Crystal, Case, Method, Density of states within about 0.4 eV of the Fermi level [states/eV per atom], "Mean in-plane stress, positive in tension [GPa]"
cubic V₄GaS₈, "+1.5% biaxial strain in the (001) plane, other dimensions held", DFT (r2SCAN), 0.670, 2.762